Simulation summary

| crystal | space group | theory | modulus of rigidity [GPa] | E [GPa] | observed |
|---|---|---|---|---|---|
| Ba2Ag(PO4)2 | C2/m | r2SCAN+rVV10 | 25 | 66 | - |
| GaGeSe | R-3m | r2SCAN+D4 | 23 | 57 | - |
| Sr17MnCu18P18 | P3m1 | r2SCAN | 47 | 115 | - |
| RuPS | P21/c | r2SCAN | 119 | 290 | - |
| sodium hexachlorohafnate (Na2HfCl6) | R-3 | r2SCAN+rVV10 | 9 | 22 | - |
| MgFeIr | Cmcm | r2SCAN | 69 | 179 | - |
| TlCu3Te3 | R-3 | r2SCAN | 8 | 23 | - |
| NdBi2O4Cl | P4/mmm | r2SCAN | 35 | 90 | - |
| MnFeAl | P63/mmc | r2SCAN | 89 | 220 | - |
| Er2SiBr2 | P-3m1 | r2SCAN+rVV10 | 18 | 45 | - |
| PtSb15Si16Te48 | P1 | r2SCAN+rVV10 | 14 | 35 | - |
| Ta2V3Si | P63/mmc | r2SCAN | 76 | 203 | - |
| orthorhombic perovskite terbium scandate | - | r2SCAN | 90 | 232 | - |
| Zr6Tl2O | Fm-3m | r2SCAN | 38 | 103 | - |
| BiNi2ScO6 | R3 | r2SCAN+U | 79 | 205 | - |
| Ag8Cu8Hg8CrGe7S32 | I-4 | r2SCAN | 21 | 58 | - |
| Mg2SnSiN4 | I-42m | r2SCAN | 87 | 221 | - |
| cubic PTO | - | r2SCAN+rVV10 | 106 | 270 | PbTiO3 (P4mm): Young's modulus = 81 GPa (298 K) |
| Ti2ZnGe3 | Amm2 | r2SCAN | 75 | 186 | - |
| Cd5Se4S | Imm2 | r2SCAN+rVV10 | 15 | 41 | - |
| TaVI6 | P-31m | r2SCAN | 5 | 13 | - |
| V20Si4C7As | Cmm2 | r2SCAN | 165 | 404 | - |
| GeS3 | P21/m | r2SCAN+rVV10 | 12 | 30 | - |
| Ca2RuO4 | Pbca | r2SCAN | 51 | 135 | - |
| CaGe | Cmcm | PBEsol | 36 | 88 | - |
| SrZnGe2 | Cmcm | r2SCAN+rVV10 | 32 | 81 | - |
| LaBN2 | R-3c | r2SCAN | 55 | 147 | - |
| V5Si3B | P63/mcm | r2SCAN | 155 | 376 | - |
| columbite-type nickel metavanadate | Pbcn | r2SCAN+U | 75 | 196 | - |
| La5PdSe4 | I4/m | r2SCAN | 29 | 77 | - |
| YWN2 | P-1 | r2SCAN | 144 | 359 | - |
| Cd5TeSe4 | R3m | r2SCAN+rVV10 | 14 | 39 | - |